Simulation summary

[SCAN] CoNiB₂ (Amm2, No. 38) (remark: doubtful: it includes the strain energy of another functional's geometry): energy of mixing from CoB and NiB in the Cmcm structure = 8.701 meV/atom